{"formula": "WB₆", "sg": "C2/m, No. 12", "xc": "r2SCAN meta-GGA", "volume [Å³/atom]": 8.4}
{"formula": "Ta₃Ru₅", "sg": "Cmmm, No. 65", "xc": "r2SCAN meta-GGA", "volume [Å³/atom]": 15.2}
{"formula": "Mo₃C₂H", "sg": "P6̄2m, No. 189", "xc": "r2SCAN meta-GGA", "volume [Å³/atom]": 10.3}
{"formula": "Si₃O₄N₂H₂", "sg": "C2/c, No. 15", "xc": "r2SCAN+rVV10", "volume [Å³/atom]": 10.9}
{"formula": "WSi₂O₇", "sg": "P2₁, No. 4", "xc": "r2SCAN+rVV10", "volume [Å³/atom]": 12.8}
{"formula": "Mn2TiAl", "sg": "Fm-3m", "xc": "r2SCAN meta-GGA", "volume [Å³/atom]": 13.4}
{"formula": "Na₄SrLa₃Ta₂V₆O₂₄", "sg": "R32, No. 155", "xc": "r2SCAN meta-GGA", "volume [Å³/atom]": 11.5}
{"formula": "SnWO3", "sg": "P21/c", "xc": "r2SCAN+rVV10", "volume [Å³/atom]": 14.3}